Calculated properties

BEEF-vdW gives substitutional O on the F site in rutile NiF₂ [P4₂/mnm] (substitution level 1/16) (remark: doubtful: the run may have ended in a false, metastable or unconverged electronic or spin state) a calculated energy of the lowest unoccupied state relative to the highest occupied state of 0.069 eV.
DFT (LDA) predicts that the neutral Bi vacancy in CaCuBi [Pnma] (cell size N_atoms = 24) has a calculated energy of the lowest unoccupied state relative to the highest occupied state of 0.000 eV.
revPBE0 gives substitutional Fe on the Ni site in MgNiO₂ [Pmmm] (substitution level 1/8) a calculated energy of the lowest unoccupied state relative to the highest occupied state of 3.740 eV, a net μ_spin per cell of 2 μ_B and a max. atomic spin moment ms of 3.549 μ_B.
hybrid DFT (HSE06) predicts that substitutional Au on the Mg site in Mg₂V₂O₇ [C2/c] (substitution level 1/8) has a calculated energy of the lowest unoccupied state relative to the highest occupied state of 1.996 eV, a net μ_spin per cell of 1 μ_B and a max. atomic spin moment ms of 0.533 μ_B.
DFT-PBEsol gives the neutral Si vacancy (site 5 of 9) in Sn₂GeSi₉ [Pmm2] (cell size N_atoms = 48) a calculated energy of the lowest unoccupied state relative to the highest occupied state of 0.000 eV.
WC predicts that substitutional Ge on the N site (next to 1 Al and 3 Ga) in Ga₅AlN₄P₂ [P3] (substitution level 1/12) has a calculated energy of the lowest unoccupied state relative to the highest occupied state of 0.000 eV.
r²SCANh predicts that the neutral H vacancy (site 2 of 2) in H₂CuSeO₅ [P1̄] (cell size N_atoms = 36) has a calculated energy of the lowest unoccupied state relative to the highest occupied state of 1.408 eV, a net μ_spin per cell of 3 μ_B and a max. atomic spin moment ms of 0.884 μ_B.
DFT-PBEsol predicts that substitutional In on the Sn site in HgSnAs₂ [I4̄2d] (substitution level 1/8) has a calculated energy of the lowest unoccupied state relative to the highest occupied state of 0.000 eV.
DFT-PBEsol gives HfGeSe [P4/nmm] a calculated energy of the lowest unoccupied state relative to the highest occupied state of 0.000 eV.
r²SCANh predicts that substitutional Zn on the Ca site in CaCrF₆ [R3̄] (substitution level 1/4) has a calculated energy of the lowest unoccupied state relative to the highest occupied state of 2.184 eV, a net μ_spin per cell of 8 μ_B and a max. atomic spin moment ms of 1.740 μ_B.
PBEsol+D3(BJ) predicts that Bi₂O₂Te [I4/mmm] has a calculated energy of the lowest unoccupied state relative to the highest occupied state of 0.000 eV.
optB86b-vdW gives β-PbO₂ [P4₂/mnm] a calculated energy of the lowest unoccupied state relative to the highest occupied state of 0.000 eV.
DFT (r2SCAN) gives substitutional P on the Te site in Ag₂ZnSnS₃Te [P1] (substitution level 1/4) a calculated energy of the lowest unoccupied state relative to the highest occupied state of 0.000 eV.
rev-vdW-DF2 predicts that a neutral Bi-on-Sn antisite (site 1 of 2) in LiSn₂BiSe₄ [P2/m] (cell size N_atoms = 32) has a calculated energy of the lowest unoccupied state relative to the highest occupied state of 0.000 eV.
DFT (r2SCAN) predicts that substitutional Sn on the In site (site 4 of 4) in In₄Ga₂As₃Sb₃ [P3m1] (substitution level 1/12) has a calculated energy of the lowest unoccupied state relative to the highest occupied state of 0.000 eV.
PBEsol0 gives the neutral H vacancy in SrH₄O₂I₂ [C2/m] (cell size N_atoms = 27) a calculated energy of the lowest unoccupied state relative to the highest occupied state of 2.998 eV, a net μ_spin per cell of 1 μ_B and a max. atomic spin moment ms of 0.292 μ_B.
hybrid DFT (HSE06) gives substitutional Zn on the Ga site (site 1 of 3) in GaAlAsSb [Cm] (substitution level 1/9) a calculated energy of the lowest unoccupied state relative to the highest occupied state of 0.000 eV.
GW (G₀W₀@r²SCAN) predicts that substitutional Ga on the Sn site in Cs₂Au₂SnS₄ [C2/c] (substitution level 1/4) has a calculated energy of the lowest unoccupied state relative to the highest occupied state of 1.928 eV.
DFT-PBEsol predicts that InGaPAs [Cm] has a calculated energy of the lowest unoccupied state relative to the highest occupied state of 0.143 eV.
hybrid DFT (HSE06) predicts that substitutional K on the vanadium site in tetragonal LaVO₄ (substitution level 1/6) has a calculated energy of the lowest unoccupied state relative to the highest occupied state of 2.442 eV, a net μ_spin per cell of 4 μ_B and a max. atomic spin moment ms of 0.862 μ_B.
DFT-PBEsol predicts that substitutional F on the O site (next to 2 Hf and 1 Mn) in HfMnO₄ [P2/c] (substitution level 1/16) (remark: not the ground state) has a calculated energy of the lowest unoccupied state relative to the highest occupied state of 0.379 eV.
SCAN+rVV10 predicts that W3MoS4Se2Te2 [P3m1] has a calculated energy of the lowest unoccupied state relative to the highest occupied state of 0.000 eV.
hybrid DFT (HSE06) predicts that substitutional Al on the Mo site in WMoSSe₃ [P6̄m2] (substitution level 1/6) has a calculated energy of the lowest unoccupied state relative to the highest occupied state of 0.000 eV.
hybrid DFT (HSE06) predicts that Ga₂NP [R3m] has a calculated energy of the lowest unoccupied state relative to the highest occupied state of 0.000 eV.